Calculations on monoclinic AlN4Sc2Y (Cm) (ε_biax = -1.5% in the (100) plane) with r2SCAN+rVV10 yield a harmonic mean of the directional hole effective masses of 0.554 m_e.
With GGA-PBEsol, we obtain for Cd3S2Se (P-3m1) (+0.5% biaxial strain in the (10-10) plane) a unit-cell edge length c of 9.562 Å, a crystal density of 6.415 g cm⁻³, an average distance from each atom to its closest neighbor of 2.726 Å, a minimum distance from Se to its nearest neighbors of 2.793 Å, a maximum first-shell Se–neighbour separation r_max of 2.801 Å and a lattice strain perpendicular to the (10-10) planes of -0.487 %.
With GGA-PBE, we obtain for Y3Fe4Al7 (Immm) a V/N of 17.1 Å^3/atom.
Calculations on B1 holmium arsenide (ε_biax = -3% in the (110) plane) with PET-OMat-S (machine-learned potential) (remark: not the ground state) yield a strain energy per atom of 22.87 meV atom⁻¹ and a mean in-plane stress σ∥ (positive = tensile) of -5.261 GPa.
Calculations on hexagonal Al3Co2Sm (P6/mmm) (ε_biax = +0.5% in the (0001) plane) with SevenNet-l3i5 (machine-learned potential) yield a V/N of 16.2 Å^3/atom.
With rigid-ion Morse (force field), we obtain for cubic BaZrO3 (Pm-3m) (-0.8% biaxial strain in the (110) plane) a strain energy per atom of 2.061 meV atom⁻¹ and a mean in-plane stress σ∥ (positive = tensile) of -2.837 GPa.
With PET-OMat-S (machine-learned potential), we obtain for rhombohedral ordered In0.5Al0.5Sb (R3m) (sheared by +6.75% between the [11-20] and [0001] axes) a strain energy per atom of 9.230 meV atom⁻¹ and a shear component of the stress tensor of 1.325 GPa.
Calculations on monoclinic zirconium silicate (ZrSiO4) (P2) with GGA-PBEsol yield an average of the 4 shortest interatomic distances from the Zr site of 1.969 Å.